Simulation summary

Q: What does DFT (r2SCAN) give for SrPu4O12 (C2/m)?
A: The electron density of states mass is 6.9 m_e, the effective density of conduction states at 300 K is 4.5e+20 per cm³, the distance to the next conduction band of its spin is 0.13 eV, the hole mass is 4.1 m_e, the hole density of states mass is 5.4 m_e and the effective density of valence states at 300 K is 3.1e+20 per cm³.

Task: estimate the DFT (r2SCAN) result for monoclinic Cr2Pu5S12 (No. 12).
Answer: electron density of states mass 12 m_e, effective density of conduction states at 300 K 1e+21 per cm³, distance to the next conduction band of its spin 0.00 eV, distance to the conduction bottom of the other spin 1.31 eV, hole mass 15 m_e and hole density of states mass 8.1 m_e

Q: What does r2SCAN+rVV10 give for orthorhombic Ba3BiO3Cl3 (No. 62)?
A: The electron density of states mass is 8.0 m_e, the effective density of conduction states at 300 K is 5.7e+20 per cm³, the distance to the next conduction band is 0.00 eV, the hole mass is 14 m_e, the hole density of states mass is 16 m_e and the effective density of valence states at 300 K is 1.6e+21 per cm³.

Q: What does r2SCAN+rVV10 give for trigonal RbKCd2P2 (No. 164)?
A: The electron density of states mass is 0.11 m_e, the effective density of conduction states at 300 K is 9.4e+17 per cm³, the distance to the next conduction band is 0.54 eV, the hole mass is 0.41 m_e, the hole density of states mass is 1.1 m_e and the effective density of valence states at 300 K is 2.7e+19 per cm³.

Task: estimate the DFT (r2SCAN) result for cubic CsSn (No. 218).
Answer: electron density of states mass 4.5 m_e, effective density of conduction states at 300 K 2.4e+20 per cm³, distance to the next conduction band 0.00 eV, hole mass 4.0 m_e, hole density of states mass 8.1 m_e and effective density of valence states at 300 K 5.8e+20 per cm³

Task: estimate the DFT (r2SCAN) result for monoclinic CsAg2HfF8 (No. 12).
Answer: electron density of states mass 6.7 m_e, effective density of conduction states at 300 K 4.4e+20 per cm³, distance to the next conduction band of its spin 3.31 eV, distance to the conduction bottom of the other spin 3.27 eV, hole mass 10 m_e and hole density of states mass 5.4 m_e

Task: estimate the DFT (r2SCAN) result for rhombohedral Li7NpS6 (No. 146).
Answer: electron density of states mass 7.5 m_e, effective density of conduction states at 300 K 5.1e+20 per cm³, distance to the next conduction band of its spin 0.01 eV, distance to the conduction bottom of the other spin 0.92 eV, hole mass 5.7 m_e and hole density of states mass 8.0 m_e

Task: estimate the r2SCAN+rVV10 result for rhombohedral NaTlBr2 (No. 166).
Answer: electron density of states mass 1.2 m_e, effective density of conduction states at 300 K 3.3e+19 per cm³, distance to the next conduction band 2.20 eV, hole mass 0.76 m_e, hole density of states mass 0.96 m_e and effective density of valence states at 300 K 2.4e+19 per cm³

Q: What does r2SCAN+rVV10 give for orthorhombic Ba4Te3Se (No. 47)?
A: The electron density of states mass is 0.88 m_e, the effective density of conduction states at 300 K is 2.1e+19 per cm³, the distance to the next conduction band is 0.00 eV, the hole mass is 0.73 m_e, the hole density of states mass is 1.1 m_e and the effective density of valence states at 300 K is 2.8e+19 per cm³.

Task: estimate the r2SCAN+rVV10 result for monoclinic C9H4Br3N (No. 14).
Answer: electron density of states mass 11 m_e, effective density of conduction states at 300 K 9e+20 per cm³, distance to the next conduction band 0.00 eV, hole mass 11 m_e, hole density of states mass 9.3 m_e and effective density of valence states at 300 K 7.1e+20 per cm³

Q: What does DFT (r2SCAN) give for rhombohedral MgCdIn4S8 (No. 160)?
A: The electron density of states mass is 0.15 m_e, the effective density of conduction states at 300 K is 1.5e+18 per cm³, the distance to the next conduction band is 0.84 eV, the hole mass is 1.8 m_e, the hole density of states mass is 8.9 m_e and the effective density of valence states at 300 K is 6.6e+20 per cm³.

Q: What does r2SCAN+rVV10 give for rhombohedral KLaTeSe (No. 160)?
A: The electron density of states mass is 1.6 m_e, the effective density of conduction states at 300 K is 5e+19 per cm³, the distance to the next conduction band is 0.94 eV, the hole mass is 0.97 m_e, the hole density of states mass is 1.8 m_e and the effective density of valence states at 300 K is 5.9e+19 per cm³.

Task: estimate the r2SCAN+rVV10 result for monoclinic KScSn2Br8 (No. 10).
Answer: electron density of states mass 1.5 m_e, effective density of conduction states at 300 K 4.8e+19 per cm³, distance to the next conduction band 0.19 eV, hole mass 1.3 m_e, hole density of states mass 1.9 m_e and effective density of valence states at 300 K 6.8e+19 per cm³

Q: What does DFT (r2SCAN) give for trigonal Cs2ZrF6 (No. 164)?
A: The electron density of states mass is 10 m_e, the effective density of conduction states at 300 K is 8.5e+20 per cm³, the distance to the next conduction band is 0.00 eV, the hole mass is 29 m_e, the hole density of states mass is 43 m_e and the effective density of valence states at 300 K is 7.1e+21 per cm³.

Q: What does r2SCAN+rVV10 give for SrLaAgTe2Se (Cmcm)?
A: The electron density of states mass is 0.74 m_e, the effective density of conduction states at 300 K is 1.6e+19 per cm³, the distance to the next conduction band is 0.20 eV, the hole mass is 0.74 m_e, the hole density of states mass is 0.69 m_e and the effective density of valence states at 300 K is 1.4e+19 per cm³.

Q: What does r2SCAN+rVV10 give for C2H4N6O (Pnn2)?
A: The electron density of states mass is 9.6 m_e, the effective density of conduction states at 300 K is 7.4e+20 per cm³, the distance to the next conduction band is 0.00 eV, the hole mass is 3.0 m_e, the hole density of states mass is 2.9 m_e and the effective density of valence states at 300 K is 1.3e+20 per cm³.

Task: estimate the r2SCAN+rVV10 result for Cs2PoI6 (Fm-3m).
Answer: electron density of states mass 0.76 m_e, effective density of conduction states at 300 K 1.7e+19 per cm³, distance to the next conduction band 1.23 eV, hole mass 1.2 m_e, hole density of states mass 4.6 m_e and effective density of valence states at 300 K 2.5e+20 per cm³

Task: estimate the r2SCAN+rVV10 result for orthorhombic BrF3 (No. 36).
Answer: electron density of states mass 2.5 m_e, effective density of conduction states at 300 K 1e+20 per cm³, distance to the next conduction band 0.12 eV, hole mass 1.9 m_e, hole density of states mass 1.9 m_e and effective density of valence states at 300 K 6.4e+19 per cm³

Task: estimate the DFT (r2SCAN) result for tetragonal YAuSe2 (No. 113).
Answer: electron density of states mass 0.23 m_e, effective density of conduction states at 300 K 2.7e+18 per cm³, distance to the next conduction band 1.29 eV, hole mass 0.67 m_e, hole density of states mass 1.1 m_e and effective density of valence states at 300 K 2.9e+19 per cm³

Task: estimate the DFT (r2SCAN) result for orthorhombic SrMg2Ti2O7 (No. 44).
Answer: electron density of states mass 3.9 m_e, effective density of conduction states at 300 K 1.9e+20 per cm³, distance to the next conduction band 0.21 eV, hole mass 1.7 m_e, hole density of states mass 3.7 m_e and effective density of valence states at 300 K 1.8e+20 per cm³

Q: What does DFT (r2SCAN) give for monoclinic Ca2ScNbO6 (No. 12)?
A: The electron density of states mass is 1.2 m_e, the effective density of conduction states at 300 K is 3.4e+19 per cm³, the distance to the next conduction band is 0.20 eV, the hole mass is 2.3 m_e, the hole density of states mass is 4.1 m_e and the effective density of valence states at 300 K is 2.1e+20 per cm³.

Task: estimate the r2SCAN+rVV10 result for triclinic C16H24B2P2 (No. 2).
Answer: electron density of states mass 2.8 m_e, effective density of conduction states at 300 K 1.1e+20 per cm³, distance to the next conduction band 0.34 eV, hole mass 2.7 m_e, hole density of states mass 3.4 m_e and effective density of valence states at 300 K 1.5e+20 per cm³

Q: What does DFT (r2SCAN) give for tetragonal K3MoH8 (No. 121)?
A: The electron density of states mass is 3.5 m_e, the effective density of conduction states at 300 K is 1.7e+20 per cm³, the distance to the next conduction band of its spin is 1.61 eV, the hole mass is 36 m_e, the hole density of states mass is 17 m_e and the effective density of valence states at 300 K is 1.7e+21 per cm³.

Q: What does r2SCAN+rVV10 give for tetragonal Rb2GeCl5F (No. 107)?
A: The electron density of states mass is 0.57 m_e, the effective density of conduction states at 300 K is 1.1e+19 per cm³, the distance to the next conduction band is 3.52 eV, the hole mass is 1.7 m_e, the hole density of states mass is 3.3 m_e and the effective density of valence states at 300 K is 1.5e+20 per cm³.

Q: What does r2SCAN+rVV10 give for cubic Fr2NaBiI6 (No. 225)?
A: The electron density of states mass is 0.89 m_e, the effective density of conduction states at 300 K is 2.1e+19 per cm³, the distance to the next conduction band is 1.10 eV, the hole mass is 1.4 m_e, the hole density of states mass is 5.4 m_e and the effective density of valence states at 300 K is 3.2e+20 per cm³.

Task: estimate the DFT (r2SCAN) result for monoclinic La2CuPtO6 (No. 14).
Answer: electron density of states mass 3.2 m_e, effective density of conduction states at 300 K 1.4e+20 per cm³, distance to the next conduction band of its spin 0.00 eV, distance to the conduction bottom of the other spin 1.52 eV, hole mass 2.6 m_e and hole density of states mass 3.5 m_e

Task: estimate the DFT (r2SCAN) result for monoclinic RbPr(CO3)2 (No. 15).
Answer: electron density of states mass 1.4 m_e, effective density of conduction states at 300 K 4e+19 per cm³, distance to the next conduction band 0.26 eV, hole mass 6.1 m_e, hole density of states mass 8.6 m_e and effective density of valence states at 300 K 6.3e+20 per cm³

Task: estimate the r2SCAN+rVV10 result for CaZnAsI (R-3m).
Answer: electron density of states mass 0.46 m_e, effective density of conduction states at 300 K 7.9e+18 per cm³, distance to the next conduction band 1.05 eV, hole mass 0.72 m_e, hole density of states mass 1.7 m_e and effective density of valence states at 300 K 5.6e+19 per cm³

Task: estimate the DFT (r2SCAN) result for hexagonal Ca2NAt (No. 194).
Answer: electron density of states mass 0.26 m_e, effective density of conduction states at 300 K 3.4e+18 per cm³, distance to the next conduction band 1.64 eV, hole mass 0.70 m_e, hole density of states mass 1.2 m_e and effective density of valence states at 300 K 3.2e+19 per cm³

Task: estimate the DFT (r2SCAN) result for Rb2Zn2TeO6 (C2/m).
Answer: electron density of states mass 0.40 m_e, effective density of conduction states at 300 K 6.4e+18 per cm³, distance to the next conduction band 2.66 eV, hole mass 3.4 m_e, hole density of states mass 8.2 m_e and effective density of valence states at 300 K 5.9e+20 per cm³

Q: What does DFT (r2SCAN) give for Li4Pa3S8 (C2)?
A: The electron density of states mass is 17 m_e, the effective density of conduction states at 300 K is 1.8e+21 per cm³, the distance to the next conduction band of its spin is 0.00 eV, the hole density of states mass is 19 m_e, the effective density of valence states at 300 K is 2.1e+21 per cm³ and the distance to the next valence band of its spin is 0.08 eV.

Task: estimate the r2SCAN+U+rVV10 result for CaMn2I6 (P-31m).
Answer: electron density of states mass 5.1 m_e, effective density of conduction states at 300 K 2.9e+20 per cm³, distance to the next conduction band of its spin 0.00 eV, hole mass 3.3 m_e, hole density of states mass 9.9 m_e and effective density of valence states at 300 K 7.8e+20 per cm³